Formula; Symmetry; Method; Total magnetic moment per atom [Bohr magnetons per atom]
cesium thorium fluoride (Cs2ThF6); P-3; DFT-PBEsol; 0.00
neptunium zirconium silicide (Np2Zr3Si4); P63/mcm; DFT-r2SCAN; 0.00